DFT results

r2SCAN molecular dynamics run on clean Si(100)-p(2×2) buckled-dimer surface after addition of 5.1 HF per nm², recoil ejection of SiF2 from the surface, kick along the outward normal to the group SiF2 as a whole, which has 2 Si-Si bonds to the surface and whose Si lies 1.37 Å below the highest atom, 1.18 nm² cell at 0 K, one trajectory after a recoil of 5.607 eV finished: greatest atomic displacement in the substrate at the instant the recoiling SiF2 escapes = 1.01 Å
r2SCAN molecular dynamics run on α-cristobalite SiO2(101) with 2.4 OSiMe3 and 2.4 OH per nm², recoil ejection of CH3 from the surface, kick along the outward normal to the group CH3 as a whole, which has 1 C-Si bond to the surface and whose C lies 1.00 Å below the highest atom, 1.63 nm² cell at 0 K, one trajectory after a recoil of 5.055 eV finished: greatest atomic displacement in the substrate at the instant the recoiling CH3 escapes = 1.13 Å